We ran r2SCAN on SrAgCrF₆ (space group P-31c) and found that its largest spin moment on one atom is 2.870 μB. When MnZnS₂ (space group P-3m1) is calculated with optB88-vdW (remark: not the ground state), the largest spin moment on one atom is 4.425 μB. We ran PBEsol on Eu2AgCuSb2 (space group P-6m2) and found that its largest spin moment on one atom is 6.576 μB. We ran HSE06 on Ti3TaO8 (space group P2/m) and found that its largest spin moment on one atom is 0.372 μB.